DFT results

Crystal & Space group & System & lab value & Method & Remark & Result \\
\hline
Au2SiSe3 & Cmc21, no. 36 & - & - & DFT-PBEsol & without LO-TO splitting & top optical phonon 429 cm⁻¹ \\
Ti-V-Rh compound TiVRh & P2/c, no. 13 & -1.5% biaxial strain in the (001) plane & - & r2SCAN+SOC & - & density of states within about 0.4 eV of the Fermi level 0.956 states/eV per atom \\
InBPSb & P3m1, no. 156 & -2.4% uniaxial strain along [1-100] & - & DFT (r2SCAN) & - & volume 21.5 Å³ per atom \\
Ta-Pt-Al compound Ta6PtAl2 & P-62m, no. 189 & - & - & MACE-MPA-0 (machine-learned potential) & - & bulk modulus 213 GPa \\
Pt3S5Se & R3, no. 146 & - & - & mBEEF & doubtful: it includes the strain energy of another functional's geometry & energy of formation -0.38 eV per atom \\
Cs2NaScCl6 double perovskite & Fm-3m & -2% biaxial strain in the (001) plane & - & DFT (r2SCAN) & - & volume 28.2 Å³ per atom \\
vanadium nickel germanide (VNi2Ge) & I4/mmm, no. 139 & - & - & PBEsol+SOC & - & density of states within about 0.2 eV of the Fermi level 1.114 states/eV per atom; largest spin moment on one atom 0.548 μB; largest orbital moment on one atom, in size 0.003 μB \\
Cr-Ir-Co-Sn compound CrIrCoSn & F-43m, no. 216 & - & - & SevenNet-0 (machine-learned potential) & - & energy of formation -0.05 eV per atom \\
Li-Al compound Li7Al & P-1, no. 2 & - & - & DFT (r2SCAN) & - & density of states within about 0.2 eV of the Fermi level 0.362 states/eV per atom \\
C16H4Cl4N4 & P-1, no. 2 & - & - & evGW0@r2SCAN & - & calculated band gap 3.33 eV \\
Ca-Ni-Ga-Al compound Ca2NiGa3Al4 & P-4m2, no. 115 & - & - & r2SCAN+rVV10 & - & energy of formation -0.39 eV per atom \\
silver iron vanadium oxide (Ag2FeV3O10) & Pm, no. 6 & - & - & DFT (r2SCAN) & - & net moment 0.31 μB per atom \\
1T-SnSe2 & - & -0.75% biaxial strain in the (10-10) plane & unstrained SnSe2 (trigonal, P-3m1): electron mass 2.9 m_e (density-of-states) & HSE06+D3 & - & mean electron mass 0.35 electron masses \\
CrO & P42/mmc & - & - & DFT-PBEsol & not the ground state & net moment 1.57 μB per atom \\
CsNaGeF6 & P312 & - & - & DFT-PBEsol & doubtful & hole mass (harmonic mean over directions) 3.806 m_e \\
molybdenum cobalt nickel silicide (MoCoNi2Si5) & Imm2, no. 44 & +1% biaxial strain in the (100) plane & - & DFT (r2SCAN) & - & lattice constant a 3.762 Å; lattice constant b 3.827 Å; lattice constant c 16.84 Å; density 5.652 g/cm³; mean distance to the nearest neighbour 2.323 Å; shortest distance from Co to its first shell of neighbours 2.292 Å \\
titanium tantalum gallium carbide (TiTaGaC) & P-3m1, no. 164 & on the lattice of HfTaGaC & - & DFT (r2SCAN) & - & density of states within about 0.2 eV of the Fermi level 0.321 states/eV per atom \\
gallium gold telluride (GaAuTe2) & R-3m, no. 166 & - & - & DFT (r2SCAN) & - & density of states within about 0.2 eV of the Fermi level 0.472 states/eV per atom; mean Fermi velocity 8.618 10⁵ m/s \\
VSb3Se8 & R-3m, no. 166 & - & - & PBEsol+SOC & - & net moment 0.11 μB per atom \\
Zn2AlPN4 & I-4 & - & - & MACE-MPA-0 (machine-learned potential) & - & volume 10.7 Å³ per atom \\
ordered Ba1.5Ca0.5HfO4 & P-3m1, no. 164 & - & - & DFT-PBEsol & - & mean electron mass 0.42 electron masses \\
Fe-Zn-Al compound Fe2ZnAl & I4/mmm, no. 139 & spins ferromagnetic & - & BEEF-vdW & - & density of states within about 0.4 eV of the Fermi level 0.650 states/eV per atom; spin polarisation near the Fermi level -53.89 %; largest spin moment on one atom 2.368 μB \\
cadmium strontium oxide (CdSr2O3) & C2/c, no. 15 & - & - & MACE-MPA-0 (machine-learned potential) & - & energy of formation -2.29 eV per atom \\
TiMo3W2PtCu & Pm & - & - & hybrid DFT (HSE06) & - & energy of formation 0.03 eV per atom \\